Calculated properties

Q: What does r2SCAN give for an O atom (bonded to 3 Ga and 1 Zn; 2.94 Å from the defect) at an O vacancy holding one H (charge +1; as H on metal; the missing O was bonded to 2 Ga and 2 Zn; nearest metals Ga at 1.8 Å, Zn at 2.1 Å, Ga at 2.4 Å, Zn at 2.6 Å and Ga at 3.4 Å) in amorphous ternary oxide containing gallium and zinc in a mole ratio of 2 to 1 (remark: such values missed their lab check; a learned potential made the glass)?
A: The quadrupole coupling C_Q of ¹⁷O is -2.99 MHz and the field-gradient asymmetry η is 0.89.

Task: estimate the HSE06 on r2SCAN geometries result for an O atom (bonded to 2 In and 2 Ga; 2.51 Å from the defect) at an O vacancy holding two H (charge 0; as two H on metals; the missing O was bonded to 1 In and 2 Ga; nearest metals Ga at 2.1 Å, Ga at 2.4 Å, In at 2.5 Å, Ga at 2.9 Å and Ga at 3.3 Å) in amorphous In-Ga-Zn oxide (In:Ga:Zn = 1:4:1) (remark: such values missed their lab check; a learned potential made the glass).
Answer: quadrupole coupling C_Q of ¹⁷O -3.03 MHz

Q: What does HSE06 on r2SCAN geometries give for an O atom (bonded to 1 In and 3 Zn; 3.16 Å from the defect) at interstitial H (charge +1; as a hydroxyl; nearest metals Zn at 2.5 Å, Zn at 2.5 Å, Zn at 2.5 Å, Zn at 2.6 Å and Zn at 2.7 Å) in amorphous ternary oxide containing indium and zinc in a mole ratio of 1 to 5 (remark: such values missed their lab check; a learned potential made the glass)?
A: The quadrupole coupling C_Q of ¹⁷O is -2.19 MHz.

Task: estimate the HSE06 on r2SCAN geometries result for an O atom (bonded to 2 In and 2 Zn at 2.05 to 2.23 Å) in reduced-density amorphous InGaZnO$_4$ (ρ = 5.24 g cm⁻³) (sample 7, generated by quenching, no defect introduced) (remark: such values missed their lab check; a learned potential made the glass).
Answer: quadrupole coupling C_Q of ¹⁷O 6.37 MHz

Q: What does HSE06 on r2SCAN geometries give for an O atom (bonded to 2 In and 1 Ga; 3.66 Å from the defect) at interstitial H (charge +1; as a hydroxyl; nearest metals In at 2.6 Å, In at 2.7 Å, Ga at 2.8 Å, In at 2.8 Å and Ga at 2.9 Å) in amorphous ternary oxide containing indium and gallium in a mole ratio of 1 to 1 (remark: such values missed their lab check; a learned potential made the glass)?
A: The quadrupole coupling C_Q of ¹⁷O is 5.91 MHz.

Q: What does r2SCAN give for an O atom (bonded to 2 In and 2 Zn; 3.07 Å from the defect) at interstitial H (charge +1; as a hydroxyl; nearest metals Zn at 2.3 Å, Zn at 2.3 Å, Zn at 2.7 Å, Zn at 2.7 Å and Ga at 2.8 Å) in amorphous oxide with a metal composition of In:Ga:Zn = 2:1:3 (remark: such values missed their lab check; a learned potential made the glass)?
A: The quadrupole coupling C_Q of ¹⁷O is 3.20 MHz and the field-gradient asymmetry η is 0.19.

Q: What does HSE06 on r2SCAN geometries give for an O atom (bonded to 4 In; 2.52 Å from the defect) at interstitial H (charge +1; as a hydroxyl; nearest metals In at 2.5 Å, In at 2.7 Å, Zn at 2.7 Å, In at 2.9 Å and In at 3.1 Å) in amorphous oxide with a metal composition of In:Ga:Zn = 10:1:1 (remark: such values missed their lab check; a learned potential made the glass)?
A: The quadrupole coupling C_Q of ¹⁷O is 1.63 MHz.

Q: What does HSE06 on r2SCAN geometries give for an O atom (bonded to 3 Ga; 3.98 Å from the defect) at an O vacancy holding one H (charge +1; as H on metal; the missing O was bonded to 3 Ga; nearest metals Ga at 1.7 Å, Ga at 2.0 Å, Ga at 2.0 Å, Ga at 2.9 Å and Ga at 3.1 Å) in Ga$_2$O$_3$ in the amorphous phase (remark: such values missed their lab check; a learned potential made the glass)?
A: The quadrupole coupling C_Q of ¹⁷O is 7.50 MHz.

Task: estimate the LAK on r2SCAN geometries result for an O atom (bonded to 1 In, 1 Ga and 2 Zn; 3.03 Å from the defect) at an O vacancy holding two H (charge 0; as two H on metals; the missing O was bonded to 2 In and 2 Zn; nearest metals Zn at 2.1 Å, Zn at 2.2 Å, In at 2.2 Å, In at 2.5 Å and Zn at 3.5 Å) in amorphous oxide with a metal composition of In:Ga:Zn = 1:1:2 (remark: such values missed their lab check; a learned potential made the glass).
Answer: quadrupole coupling C_Q of ¹⁷O 3.62 MHz

Task: estimate the HSE06 on r2SCAN geometries result for an O atom (bonded to 3 In; to 3 In and 1 Ga without the defect; 2.80 Å from the defect) at an O vacancy (charge 0; the missing O was bonded to 1 In and 2 Ga; nearest metals Ga at 1.4 Å, In at 1.9 Å, Ga at 2.0 Å, In at 3.5 Å and In at 3.6 Å) in amorphous oxide with a metal composition of In:Ga:Zn = 4:1:1 (remark: such values missed their lab check; a learned potential made the glass).
Answer: quadrupole coupling C_Q of ¹⁷O 3.35 MHz

Q: What does r2SCAN give for an O atom (neighbours Ga at 1.82 Å (which has 4 O), Zn at 1.94 Å (4 O), In at 2.13 Å (5 O); 2.5 Å from the defect) at interstitial H (charge -1; as H on metal; nearest metals Zn at 1.7 Å, In at 1.9 Å, Zn at 2.5 Å, Ga at 3.0 Å and In at 3.1 Å) in amorphous In-Ga-Zn oxide (In:Ga:Zn = 3:1:1) (remark: such values missed their lab check; a learned potential made the glass; usually not the lowest form at this charge)?
A: The quadrupole coupling C_Q of ¹⁷O is 4.98 MHz and the field-gradient asymmetry η is 0.16.

Q: What does LAK on r2SCAN geometries give for an O atom (bonded to 1 In, 1 Ga and 1 Zn; 2.66 Å from the defect) at an O vacancy holding one H (charge +1; as H on metal; the missing O was bonded to 3 In and 1 Ga; nearest metals In at 1.9 Å, In at 2.5 Å, In at 2.6 Å, Ga at 2.7 Å and Zn at 3.0 Å) in amorphous oxide with a metal composition of In:Ga:Zn = 1:2:1 (remark: such values missed their lab check; a learned potential made the glass; includes a lasting rearrangement of the glass)?
A: The quadrupole coupling C_Q of ¹⁷O is 5.43 MHz.

Q: What does LAK on r2SCAN geometries give for an O atom (bonded to 1 In and 3 Zn; 3.92 Å from the defect) at interstitial H (charge +1; as a hydroxyl; nearest metals Zn at 2.5 Å, Zn at 2.6 Å, In at 2.6 Å, In at 2.6 Å and Zn at 2.8 Å) in amorphous ternary oxide containing indium and zinc in a mole ratio of 1 to 2 (remark: such values missed their lab check; a learned potential made the glass)?
A: The quadrupole coupling C_Q of ¹⁷O is 1.84 MHz.

Task: estimate the r2SCAN with semicore states result for an O atom (bonded to 1 In and 2 Zn at 1.98 to 2.08 Å) in amorphous ternary oxide containing indium and zinc in a mole ratio of 1 to 3 (sample 1, generated by quenching, no defect introduced) (remark: such values missed their lab check; a learned potential made the glass).
Answer: quadrupole coupling C_Q of ¹⁷O 2.35 MHz

Q: What does r2SCAN give for an O atom (bonded to 2 In and 1 Zn; 2.67 Å from the defect) at interstitial H (charge -1; as H on metal; nearest metals In at 1.8 Å, Zn at 2.2 Å, Zn at 2.5 Å, Zn at 3.2 Å and In at 3.3 Å) in amorphous oxide with a metal composition of In:Ga:Zn = 5:1:6 (remark: such values missed their lab check; a learned potential made the glass; usually not the lowest form at this charge)?
A: The quadrupole coupling C_Q of ¹⁷O is 4.35 MHz and the field-gradient asymmetry η is 0.49.

Q: What does r2SCAN give for an O atom (bonded to 2 In and 1 Ga at 1.86 to 2.27 Å) in amorphous oxide with a metal composition of In:Ga:Zn = 1:3:2 (sample 5, generated by quenching, no defect introduced) (remark: such values missed their lab check; a learned potential made the glass)?
A: The quadrupole coupling C_Q of ¹⁷O is 4.50 MHz and the field-gradient asymmetry η is 0.58.